Computed values

According to DFT (LDA), Mg1 O2 Zn1 [#123] (uniaxial strain ε = +2% along [100]) (remark: without LO-TO splitting) has a highest zone-center phonon of 528 cm-1.
At the SevenNet-0 (machine-learned potential) level, lead fluosilicate (PbSiF6) [#148] (remark: without LO-TO splitting) shows a highest zone-center phonon of 640 cm-1.
At the DFT (LDA) level, Ga2AlSbAs2 [I-4m2] shows a formation energy of -0.3 eV/atom.
According to PBE+D3(BJ), Pt1 S4 Se2 W2 [#8] has a mean distance from the Pt site to its 6 nearest neighbours of 2.429 Å.
According to DFT-PBE, Cs2PbMgBr6 [Pmm2] has a calculated smallest direct gap of 2.464 eV.
At the revPBE level, Bi6 Li1 Se8 [#148] (remark: doubtful: it includes the strain energy of another functional's geometry) shows a formation energy of -0.2 eV/atom.
At the DFT-r2SCAN level, Li1 Nb2 O5 [#65] (uniaxial strain ε = +0.75% along [010]) shows a lattice constant a of 4.045 Å, a lattice constant b of 12.38 Å, a lattice constant c of 3.900 Å, a density of 4.638 g/cm³, a mean distance to the nearest neighbour of 2.070 Å and a shortest distance from Li to its first shell of neighbours of 2.772 Å.
According to DFT-HSE06, Mn1 O6 Sr2 Zr1 [#123] (remark: not the ground state) has a magnetic moment of 0.3 μB/atom.